With r2SCAN, we obtain for neutral Va_Zr in ScHf2ZrN4 [P2/m] (32-atom cell, from the pure elements) a defect formation energy of 2.5 eV.
Calculations on Zn_Ag in Ag2HgO4 [I41/a] (1 in 8) with HSE06 yield a computed widest gap near the Fermi level of 1.204 eV, a computed gap between filled and empty levels of 1.204 eV, a net spin moment of the cell of 1 μB and a largest spin moment on one atom of 0.228 μB.
Calculations on the (100) surface plane of La3Cu [Pnma] (3.5 Å film) with r2SCAN yield a surface energy of 1.0 J/m².
With PBEsol, we obtain for the (10-10) surface plane of Sc6MoAs2 [P-62m] (18.8 Å film) a surface energy of 1.1 J/m².